DFT results

| compound | system | theory | remark | log10 of the uptake rate on H-terminated Si(110) over that on SiO2 (400 °C) | log10 of the uptake rate on H-terminated Si(110) over that on SiO2 (500 °C) | log10 of the uptake rate on H-terminated Si(110) over that on SiO2 (600 °C) |
|---|---|---|---|---|---|---|
| Si(110), with one H on each top Si atom versus amorphous SiO2 with 4.1 OH per nm² | initial uptake of methylsilane with no inhibitor, precursor at 10 Pa | transition-state theory on rev-vdW-DF2//r²SCAN+rVV10 (no better than guessing on published processes) | this method missed its lab check on sticking probabilities; first steps on ideal surfaces, not a film's selectivity; one patch of a glass that a learned potential made; the slab has a lower form; this approach missed its lab check on selectivity; uptake on H-terminated Si(110) may be too low | -8.0 | -6.7 | -5.8 |